Calculated properties

PBEsol gives an Au dopant on an In site (Au_In) in TiAl3-type Pd₃In (1 in 8) a DOS within ~0.4 eV of E_F of 0.743 states/eV per atom. TASK predicts that CaCuO2 in P4/mmm has a DOS within ~0.4 eV of E_F of 0.168 states/eV per atom.